Simulation summary

MgFe₂O₂(BO₃) in Pbam by HSE06 → computed lowest direct bandgap 1.72 eV
UB12H12 in P31c by r²SCAN → computed lowest direct bandgap 0.87 eV, computed band gap with SOC 0.52 eV
CrICl₂ in C2/m by HSE06 → computed lowest direct bandgap 2.80 eV, computed band gap with SOC 2.68 eV
CsLiFeCl4 in P-1 by HSE06 → computed lowest direct bandgap 3.94 eV
K₂CaUS₄ in P2/m by r²SCAN+rVV10 → computed lowest direct bandgap 0.71 eV
VS2 in Fmm2 by HSE06 → computed lowest direct bandgap 0.93 eV
RbK₂LiH₄ in Cmcm by HSE06 → computed lowest direct bandgap 4.37 eV, computed band gap with SOC 4.34 eV
Sr₂BeO₃ in Cmce by HSE06 → computed lowest direct bandgap 5.63 eV, computed band gap with SOC 5.50 eV
Ba2AgInO4 in P4/mmm by HSE06 → computed lowest direct bandgap 3.20 eV, computed band gap with SOC 2.48 eV
Sr3CaPtO6 in R-3c by r²SCAN → computed lowest direct bandgap 2.83 eV, computed band gap with SOC 2.81 eV
Ba₆Te₅Se in C2/m by HSE06 → computed lowest direct bandgap 2.68 eV, computed band gap with SOC 2.06 eV, computed lowest direct bandgap including spin-orbit interaction 2.44 eV
CaMo₃(BO₃)₄ in C2 by HSE06 → computed lowest direct bandgap 0.91 eV